First-principles data

C12Cl8AuN5O3 [C2] | rVV10 (remark: doubtful) | m_e*: 2.36 m₀
ScCaNaF6 [P3] | MVS (remark: doubtful) | m_e*: 5.48 m₀
Al4SiC4 [P63mc], -1% biaxial strain in the (0001) plane | HSE06 hybrid DFT | m_e*: 0.33 m₀
SeBr3 [Cm], fixed TeBr3 cell | TASK (remark: doubtful) | m_e*: 2.46 m₀
LiLaNiSi [F-43m] | r2SCAN meta-GGA | m_e*: 0.62 m₀
BiHfLaO6 [P312] | HSE06 hybrid DFT | m_e*: 0.58 m₀
PbSrPCl [Pmm2] | DFT-LDA (remark: doubtful) | m_e*: 0.73 m₀
bismuth niobate (BiNbO4) [Cmc2_1], under uniaxial strain of +2% in the [100] direction | r2SCAN meta-GGA | m_e*: 0.89 m₀
Mg3Pb2S4Se [R3m] | GGA-PBEsol | m_e*: 0.71 m₀
PbZrCa2O6 [P2_1/c] | r2SCAN meta-GGA | m_e*: 0.54 m₀
Mg2SnSi2O8 [C2/m] | HSE06 hybrid DFT | m_e*: 0.40 m₀
SrZnO2 [R-3m] | AM05 | m_e*: 0.52 m₀
ordered In0.5Ga0.5Te0.5S2.5 [P1] | MS1 | m_e*: 0.93 m₀
Pb2SnZnS4 [Pm] | DFT-LDA | m_e*: 0.50 m₀
Mg5PbSe4Te2 [P3m1] | DFT-LDA | m_e*: 0.89 m₀
Sr2BiTaO6 [Fm-3m], on the lattice of Ba2BiTaO6 | GGA-PBEsol | m_e*: 0.55 m₀
HfPt2S3Se3 [P3m1] | r2SCAN meta-GGA | m_e*: 0.42 m₀
ZnNa2Br4 [Cmmm], +2% biaxial strain in (001), no Poisson relaxation | r2SCAN meta-GGA | m_e*: 0.41 m₀
NbMn2CoO6 [P1] | r2SCAN+rVV10 (remark: doubtful) | m_e*: 2.56 m₀
InCsSe [P4/nmm] | DFT-LDA | m_e*: 0.39 m₀
MoLuN3 [Ama2] | rSCAN | m_e*: 1.05 m₀
SnRb2Se2O8 [R-3m] | WC | m_e*: 0.60 m₀
GaAlO3 [C2/c], +1.6% biaxial strain in (001), no Poisson relaxation | GGA-PBEsol | m_e*: 0.31 m₀
C16H6S6 [C2/c], pressure: 6 GPa | r2SCAN+D3(BJ)-ATM | m_e*: 1.84 m₀
InAl4P2As3 [Imm2] | GGA-PBEsol | m_e*: 0.34 m₀
tin monoxide (SnO) [Pmn2_1], -0.5% isotropic strain within the (100) plane | r2SCAN+rVV10 | m_e*: 0.33 m₀
CuAgRb2Te2 [P-6m2], fixed K2AgCuTe2 cell | r2SCAN meta-GGA | m_e*: 0.13 m₀
Sn2Ni2VY [R3m] | LAK | m_e*: 0.79 m₀
GaNa4Cl5 [C2/m], +1% isotropic strain within the (001) plane | GGA-PBEsol (remark: doubtful) | m_e*: 0.85 m₀
Ga2Al4P3Sb3 [P-4m2], -3.6% biaxial strain in the (001) plane | rMGGAC | m_e*: 0.29 m₀
CaMg2S3 [C2/c] | TASK (remark: doubtful) | m_e*: 0.45 m₀
ordered FeAl1.5Ga0.5 [C2] | r2SCAN meta-GGA (remark: doubtful) | m_e*: 3.17 m₀